Computed values

When H1 Na1 O7 Se2 Zn2 (#62) is calculated with DFT (r2SCAN), the O 2p PDOS per atom integrated over occupied states is 5.0 and the normalized first moment of the occupied O 2p projected density of states about the VBM is -2.82 eV.
When La2NiSnO6 (R-3) is calculated with r2SCAN+U, the La 5d PDOS per atom integrated over occupied states is 1.2, the normalized first moment of the occupied La 5d projected density of states about the VBM is -2.95 eV, the La 4f PDOS per atom integrated over occupied states is 0.2, the normalized first moment of the occupied La 4f projected density of states about the VBM is -2.18 eV, the Ni 3d PDOS per atom integrated over occupied states is 8.2 and the normalized first moment of the occupied Ni 3d projected density of states about the VBM is -2.61 eV.
When TaNiB (Cmcm) is calculated with DFT (r2SCAN), the Ta 5d PDOS per atom integrated over occupied states is 4.0, the normalized first moment of the occupied Ta 5d projected density of states about E$_{F}$ is -3.58 eV, the Ni 3d PDOS per atom integrated over occupied states is 8.8, the normalized first moment of the occupied Ni 3d projected density of states about E$_{F}$ is -2.09 eV, the B 2p PDOS per atom integrated over occupied states is 2.6 and the normalized first moment of the occupied B 2p projected density of states about E$_{F}$ is -5.09 eV.
We ran r2SCAN+rVV10 on Br6 Fr1 K5 (#12) and found that its K 3p PDOS per atom integrated over occupied states is 6.0, its normalized first moment of the occupied K 3p projected density of states about the VBM is -11.58 eV, its Br 4p PDOS per atom integrated over occupied states is 5.8 and its normalized first moment of the occupied Br 4p projected density of states about the VBM is -0.51 eV.
We ran DFT (r2SCAN) on Al2 Pd1 Y1 (#63) and found that its Y 4d PDOS per atom integrated over occupied states is 2.1, its normalized first moment of the occupied Y 4d projected density of states about E$_{F}$ is -2.22 eV, its Pd 4d PDOS per atom integrated over occupied states is 9.3, its normalized first moment of the occupied Pd 4d projected density of states about E$_{F}$ is -3.93 eV, its Al 3p PDOS per atom integrated over occupied states is 2.2 and its normalized first moment of the occupied Al 3p projected density of states about E$_{F}$ is -2.72 eV.
We ran r2SCAN+rVV10 on C$_{3}$H$_{2}$Cl$_{3}$N$_{3}$ (#14) and found that its Cl 3p PDOS per atom integrated over occupied states is 5.0 and its normalized first moment of the occupied Cl 3p projected density of states about the VBM is -2.41 eV.
We ran DFT (r2SCAN) on Bi1 Pd2 Y2 (#127) and found that its Bi 6p PDOS per atom integrated over occupied states is 3.5 and its normalized first moment of the occupied Bi 6p projected density of states about E$_{F}$ is -3.16 eV.
When Pd4 Sb3 Sn1 Sr2 (#115) is calculated with DFT (r2SCAN), the Sb 5s PDOS per atom integrated over occupied states is 1.6, the normalized first moment of the occupied Sb 5s projected density of states about E$_{F}$ is -9.77 eV, the Sb 5p PDOS per atom integrated over occupied states is 3.7 and the normalized first moment of the occupied Sb 5p projected density of states about E$_{F}$ is -3.25 eV.
When Al1 Sc1 Y2 (#123) is calculated with DFT (r2SCAN), the Y 4d PDOS per atom integrated over occupied states is 2.2, the normalized first moment of the occupied Y 4d projected density of states about E$_{F}$ is -1.25 eV, the Sc 3d PDOS per atom integrated over occupied states is 1.7, the normalized first moment of the occupied Sc 3d projected density of states about E$_{F}$ is -0.88 eV, the Al 3p PDOS per atom integrated over occupied states is 2.6 and the normalized first moment of the occupied Al 3p projected density of states about E$_{F}$ is -1.64 eV.
We ran r2SCAN+rVV10 on Tl2CdTiO4 (Pmn21) and found that its Tl 6s PDOS per atom integrated over occupied states is 1.7, its normalized first moment of the occupied Tl 6s projected density of states about the VBM is -3.62 eV, its Tl 6p PDOS per atom integrated over occupied states is 0.8, its normalized first moment of the occupied Tl 6p projected density of states about the VBM is -3.05 eV, its Cd 4d PDOS per atom integrated over occupied states is 9.9 and its normalized first moment of the occupied Cd 4d projected density of states about the VBM is -7.39 eV.
We ran DFT (r2SCAN) on Am2 O9 P2 (#64) and found that its Am 6d PDOS per atom integrated over occupied states is 1.3, its normalized first moment of the occupied Am 6d projected density of states about the VBM is -3.75 eV, its Am 5f PDOS per atom integrated over occupied states is 5.8, its normalized first moment of the occupied Am 5f projected density of states about the VBM is -1.15 eV, its P 3p PDOS per atom integrated over occupied states is 1.0 and its normalized first moment of the occupied P 3p projected density of states about the VBM is -5.48 eV.
We ran DFT (r2SCAN) on Au2 Ba1 Ge2 (#139) and found that its Ge 4p PDOS per atom integrated over occupied states is 3.0 and its normalized first moment of the occupied Ge 4p projected density of states about E$_{F}$ is -3.09 eV.